Simulation summary

1. the gas-phase reaction PMe2(OtBu) → PMe2 + OtBu: PBE0-D3(BJ) (remark: not checked against measurements) bond dissociation enthalpy at 298 K 337.5 kJ/mol, reaction entropy at 298 K and 1 bar 189 J/(mol K)
2. gas-phase reaction HfCl3(NH2) → HfCl2(NH2) + Cl: CCSD(T)//PBE0-D3(BJ) (remark: not checked against measurements) bond dissociation enthalpy at 298 K 504.6 kJ/mol
3. the gas-phase reaction GaH3(py) → GaH3 + pyridine, py: pyridine: r2SCAN-D4//PBE0-D3(BJ) (remark: this method missed its lab check) bond dissociation enthalpy at 298 K 99.9 kJ/mol
4. gas-phase reaction Si(SiMe3)4 → Si(SiMe3)3 + SiMe3: PBE0-D3(BJ) bond dissociation enthalpy at 298 K 316.0 kJ/mol, reaction entropy at 298 K and 1 bar 224 J/(mol K)